At the optPBE-vdW level, monoclinic InGaSe2Te (Cm) ((001) plane strained biaxially by -2.25%, remaining dimensions unchanged) shows a strain energy Es of 9.742 meV atom⁻¹ and a ⟨σ∥⟩ (tension positive) of -2.382 GPa.

At the r²SCAN level, TaN (I41md) (+0.8% biaxial strain in the (001) plane) shows a strain energy Es of 3.547 meV atom⁻¹ and a ⟨σ∥⟩ (tension positive) of 6.736 GPa.

At the PET-OMat-S (machine-learned potential) level, CrSbF6 (R-3) (+1.5% shear strain between [1-100] and [0001]) shows a strain energy Es of 0.188 meV atom⁻¹ and a stress in shear of 0.332 GPa.

According to PBEsol, monoclinic Ba2BiSbO6 (+3% axial strain in the [100] direction) has a strain energy Es of 6.653 meV atom⁻¹ and a stress along the uniaxial loading direction (positive for tension) of 4.509 GPa.

At the PBEsol level, cubic rubidium palladium hydride (Rb2PdH6) (Fm-3m) (+1.6% axial strain in the [110] direction) shows a strain energy Es of 0.249 meV atom⁻¹ and a stress along the uniaxial loading direction (positive for tension) of 0.298 GPa.

According to PBEsol, orthorhombic lead cadmium tin selenide (PbCdSn2Se4) (Pmmm) (under +3.38% shear between [100] and [010]) has a strain energy Es of 1.234 meV atom⁻¹ and a stress in shear of 0.482 GPa.

According to EAM (force field), orthorhombic Ti2TaMo3 intermetallic (Cmmm) (+2% axial strain in the [100] direction) has a strain energy Es of 4.814 meV atom⁻¹ and a stress along the uniaxial loading direction (positive for tension) of 4.701 GPa.

According to PBEsol, monoclinic gallium scandium indium nitride (GaScIn2N4) (Cm) (biaxially strained by +1% in the (100) plane) has a strain energy Es of 2.939 meV atom⁻¹ and a ⟨σ∥⟩ (tension positive) of 4.034 GPa.

According to PET-OMat-S+D3(BJ) (machine-learned potential), orthorhombic RuAsP (Pmn21) (biaxially strained by +1% in the (001) plane) has a strain energy Es of 3.628 meV atom⁻¹ and a ⟨σ∥⟩ (tension positive) of 3.695 GPa.

At the PET-OMAD-S (machine-learned potential) level, tetragonal strontium copper oxide (SrCu2O2) (I41/amd) (+2% axial strain in the [001] direction) shows a strain energy Es of 2.033 meV atom⁻¹ and a stress along the uniaxial loading direction (positive for tension) of 2.337 GPa.

At the LDA+SOC level, cubic polonium dioxide (Fm-3m) (biaxially strained by +3% in the (001) plane) shows a strain energy Es of 26.14 meV atom⁻¹ and a ⟨σ∥⟩ (tension positive) of 10.43 GPa.

At the HISS level, rhombohedral ordered SnSe0.75Te0.25 (R-3m) (biaxially strained by +0.75% in the (0001) plane) shows a strain energy Es of 0.778 meV atom⁻¹ and a ⟨σ∥⟩ (tension positive) of 0.446 GPa.

According to PET-MAD-S 1.6 (machine-learned potential), ScIn2AlN4 (Cmmm) (-1% uniaxial strain along [001]) has a strain energy Es of 1.165 meV atom⁻¹ and a stress along the uniaxial loading direction (positive for tension) of -3.405 GPa.

According to r2SCAN+D3(BJ), δ-gallium selenide (P63mc) (+2% uniaxial deformation along [11-20], cell otherwise fixed) has a strain energy Es of 3.054 meV atom⁻¹ and a stress along the uniaxial loading direction (positive for tension) of 1.949 GPa.

At the LAK level, Mg3NSb (Pm-3m) (+1.6% biaxial strain in the (001) plane, other dimensions held) shows a strain energy Es of 4.737 meV atom⁻¹ and a ⟨σ∥⟩ (tension positive) of 3.030 GPa.

According to Tersoff (force field), SiGe3 (R3m) (+3% biaxial strain in the (0001) plane, other dimensions held) has a strain energy Es of 23.77 meV atom⁻¹ and a ⟨σ∥⟩ (tension positive) of 5.416 GPa.

According to HISS+SOC, beta-tin telluride (+3% axial strain in the [110] direction) has a strain energy Es of 1.133 meV atom⁻¹ and a stress along the uniaxial loading direction (positive for tension) of 1.307 GPa.

According to MACE-MPA-0 (machine-learned potential), NaBiHf2O6 (R3) (+3% uniaxial strain along [11-20], other dimensions held) has a strain energy Es of 8.321 meV atom⁻¹ and a stress along the uniaxial loading direction (positive for tension) of 6.146 GPa.

At the PET-OMat-S (machine-learned potential) level, Mg3BN3 (P63/mmc) (+1.5% uniaxial strain along [1-100]) shows a strain energy Es of 0.840 meV atom⁻¹ and a stress along the uniaxial loading direction (positive for tension) of 1.510 GPa.

At the PET-OMat-S (machine-learned potential) level, tetragonal zirconium tin oxide (ZrSnO4) (I-4m2) (biaxially strained by +0.8% in the (001) plane) shows a strain energy Es of 1.295 meV atom⁻¹ and a ⟨σ∥⟩ (tension positive) of 1.762 GPa.

According to PBEsol, ilmenite-type magnesium metagermanate (-3% axial strain in the [0001] direction) has a strain energy Es of 7.318 meV atom⁻¹ and a stress along the uniaxial loading direction (positive for tension) of -7.974 GPa.

According to PET-OMat-S (machine-learned potential), trigonal In4Ga2As3Sb3 (P3m1) (+1% axial strain in the [1-100] direction) has a strain energy Es of 0.520 meV atom⁻¹ and a stress along the uniaxial loading direction (positive for tension) of 0.518 GPa.

According to PET-OMat-S+D3(BJ) (machine-learned potential), trigonal SnSi5C6 (P3m1) (biaxially strained by -0.8% in the (0001) plane) has a strain energy Es of 2.307 meV atom⁻¹ and a ⟨σ∥⟩ (tension positive) of -4.171 GPa.

At the MACE-MPA-0 (machine-learned potential) level, α-calcium (-1.5% axial strain in the [111] direction) shows a strain energy Es of 1.121 meV atom⁻¹ and a stress along the uniaxial loading direction (positive for tension) of -0.564 GPa.

According to PBEsol, cubic aluminum nitride (F-43m) (biaxially strained by +1% in the (001) plane) has a strain energy Es of 1.691 meV atom⁻¹ and a ⟨σ∥⟩ (tension positive) of 2.585 GPa.

At the HSEsol+SOC level, InSnSb (P63mc) (-1.2% uniaxial strain along [0001]) shows a strain energy Es of 0.938 meV atom⁻¹ and a stress along the uniaxial loading direction (positive for tension) of -0.720 GPa.

At the TM level, orthorhombic Ga3AlAs2Sb2 (Pmm2) (biaxially strained by +0.8% in the (100) plane) shows a strain energy Es of 1.665 meV atom⁻¹ and a ⟨σ∥⟩ (tension positive) of 1.115 GPa.

According to PBEsol, monoclinic Cs2Ac2SeS3 (Pm) (-0.8% axial strain in the [100] direction) has a strain energy Es of 0.351 meV atom⁻¹ and a stress along the uniaxial loading direction (positive for tension) of -0.404 GPa.

According to r²SCAN, tetragonal beryllium magnesium cadmium telluride (BeMgCd2Te4) (P-42m) (biaxially strained by +0.8% in the (001) plane) has a strain energy Es of 0.638 meV atom⁻¹ and a ⟨σ∥⟩ (tension positive) of 0.403 GPa.

According to r²SCAN, tetragonal zirconia (biaxially strained by -2% in the (100) plane) has a strain energy Es of 9.365 meV atom⁻¹ and a ⟨σ∥⟩ (tension positive) of -6.544 GPa.

At the optB86b-vdW level, hexagonal zinc telluride (P6422) (under +6.75% shear between [0001] and [1-100]) shows a strain energy Es of 10.77 meV atom⁻¹ and a stress in shear of 1.939 GPa.

At the vdW-DF-cx level, MgZn3Se2Te2 (P3m1) (-3.6% biaxial strain in the (0001) plane) shows a strain energy Es of 20.45 meV atom⁻¹ and a ⟨σ∥⟩ (tension positive) of -3.568 GPa.